| crystal | space group | method | total magnetic moment per atom [Bohr magnetons per atom] |
|---|---|---|---|
| TaCo7P2 | I4/mmm | DFT-r2SCAN | 0.00 |
| Pt2Si | P-62m | DFT-PBE | 0.00 |